compound	symmetry	system	method	remark	formation energy E_f [eV]
Ga₃In₂AsSb₄	Imm2, No. 44	neutral point defect Ga_In (next to 2 As and 2 Sb), supercell size: 30 atoms, reference: pure elements	r²SCAN+D3(BJ)	-	0.0
Cd₂KCsP₂	P-3m1, No. 164	neutral point defect Vac_Cs, supercell size: 24 atoms, reference: pure elements	DFT (LDA)	doubtful: it includes the strain energy of another functional's geometry	2.2
In2Al3As3Sb2	Imm2	neutral Sb-on-Al antisite (site 3 of 3), 50-atom cell, from the pure elements	DFT-PBEsol	-	1.9
In₅CuY	P4/mmm, No. 123	neutral point defect In_Cu, supercell size: 28 atoms, reference: pure elements	DFT-r2SCAN	-	1.0
Fe₂CaSi₂	I4/mmm, No. 139	neutral point defect Vac_Si, supercell size: 25 atoms, reference: pure elements	r²SCAN+rVV10	doubtful: it includes the strain energy of another functional's geometry	2.4
AlVTa	Imma, No. 74	neutral point defect Ta_V, supercell size: 36 atoms, reference: pure elements	DFT-HSE06	doubtful: it includes the strain energy of another functional's geometry	0.5
Al₈P₂As₃Sb₃	Cm, No. 8	neutral point defect Vac_Al (site 1 of 8), supercell size: 32 atoms, reference: pure elements	vdW-DF2	doubtful: it includes the strain energy of another functional's geometry	2.2
InCu₂Se₂S	Cc, No. 9	neutral point defect Vac_Se (next to 3 Cu and 1 In), supercell size: 36 atoms, reference: pure elements	DFT-HSE06	doubtful: it includes the strain energy of another functional's geometry	0.9